Computed values

[PBEsol] SnGe11Si2 [R3m]: V/N = 23.2 Å3/atom
[r2SCAN] InLi₆Ba₂ [P3̄m1], uniaxial [0001] strain of +1.5%: calculated band gap = 0.00 eV
[PBEsol] HgSnSe₂ [P4/mmm] (remark: without LO-TO splitting): maximum zone-center phonon frequency (no LO-TO splitting) = 133 cm-1
[WC] WMo2 [P-1], at 15 GPa: calculated band gap = 0.00 eV